Calculated properties

Q: What does HSE06 give for the Ge$_{Si}$-Fe$_{i}$ associate in diamond cubic silicon [Fd-3m] (charge +1, spin 3/2, about Cs symmetry, nucleus: Si with 4 Si at 2.36 to 2.42 Å and 1 Fe at 2.71 Å, 2.71 Å from the atom with the most spin, mean of 2 alike) (remark: the isotropic part lacks core polarization)?
A: The Fermi-contact hyperfine coupling a for silicon-29 is -6.01 MHz and the axial spin-dipolar term b of the ²⁹Si A-tensor (A∥ = a$_{iso}$ + 2b) is -0.92 MHz.